Crystal, Symmetry, System, Theory, Result, observed
α-PbO2-type tin dioxide, "Pbcn, orthorhombic", -, PBEsol, onset of strong absorption (10 per μm) 3.409 eV; reflectance at 589 nm 15.53 %; refractive index at 589 nm 2.286; extinction coefficient at 589 nm 0.163; refractive index at 193 nm 2.243; extinction coefficient at 193 nm 0.729, "SnO2 (rutile, P42/mnm): refractive index 2 (approximate)"
Ti3Pd5, "P4/mmm, tetragonal", at 5 GPa, r²SCAN, volume 15 Å³/atom, -